Calculated properties

Crystal  Symmetry  Method  Result
LuNiGe2  Cmcm  r2SCAN meta-GGA  states at the Fermi level 0.35 per eV per atom
Zr2RuZn3  R-3m  r2SCAN meta-GGA  interband ε2 (0.5 eV) 69; interband ε2 (0.75 eV) 49; interband ε2 (1 eV) 43; interband ε2 (1.25 eV) 31; interband ε2 (1.5 eV) 26; interband ε2 (2 eV) 22
La3Cu2Ag2  C2/m  r2SCAN meta-GGA  electrons per atom (filled shells, La 5d) 2.3; band centre from the Fermi level (filled shells, La 5d) -1.80 eV; electrons per atom (filled shells, La 4f) 0.1; band centre from the Fermi level (filled shells, La 4f) -1.81 eV; electrons per atom (filled shells, Cu 3d) 9.7; band centre from the Fermi level (filled shells, Cu 3d) -3.31 eV
Ca3Ac2UAs6  C2/m  r2SCAN+rVV10  volume 28.1 Å³/atom
Zr4Co3  C2/m  r2SCAN meta-GGA  mean Bader charge (Zr) 1.19 e; mean Bader charge (Co) -1.59 e
MoPd2Pt  I4/mmm  r2SCAN meta-GGA  elastic constant (C11) 349 GPa; elastic constant (C12) 231 GPa; elastic constant (C13) 185 GPa; elastic constant (C33) 348 GPa; elastic constant (C44) 132 GPa; elastic constant (C66) 141 GPa
Sc3MgPt4  P4/mmm  r2SCAN meta-GGA  bulk modulus 144 GPa
pyrochlore dysprosium dititanate  -  r2SCAN shifted to the HSE06 gap  onset of direct absorption at 10 per μm 4.74 eV; direct absorption at 589 nm 0.00 per μm; efficiency of an ideal solar cell 0.5 μm thick by direct absorption 0.0 %
ThFe4P2  Pnnm  r2SCAN meta-GGA  states at the Fermi level per eV per atom of its element (Th 6d) 0.29; states at the Fermi level per eV per atom of its element (Th 5f) 0.20; states at the Fermi level per eV per atom of its element (Fe 3d) 0.59; states at the Fermi level per eV per atom of its element (P 3p) 0.12
ScNi2Al4  Pnma  r2SCAN meta-GGA  resistivity times mean free path along worst axis 47.0 ×10⁻¹⁶ Ω m²
Sc4Rh3Ag  P4/mmm  r2SCAN meta-GGA  width of hyperbolic range 0.00 eV; mean interband ε2 from 800 to 2500 nm 35
ScZr4  I4/m  r2SCAN meta-GGA  colour CIELAB (L*) 78; colour CIELAB (a*) 2; colour CIELAB (b*) 2; colour CIELAB (C*) 3
Rb2MnCl5  I4mm  r2SCAN+U+rVV10  Curie temperature 48 K; mean field temperature 62 K; Curie Weiss temperature 62 K; magnon bandwidth 16 meV; spin wave stiffness 61 meV Å²; exchange stiffness 0.41 pJ/m
CsCeIn2Cl6  R3  r2SCAN+U  nearest neighbours (Ce–Cl) 2.75 Å; nearest neighbours (In–Cl) 3.03 Å; nearest neighbours (Cs–Cl) 3.39 Å
Sr2CoWO6  P21/c  r2SCAN+U  hole mass (at 4° from c) 5.1 m_e; hole mass (along b) 7.5 m_e; hole mass (at 4° from the normal to the bc plane) 38 m_e
ScTaRu  Cmcm  r2SCAN meta-GGA  resistivity times mean free path along worst axis 20.9 ×10⁻¹⁶ Ω m²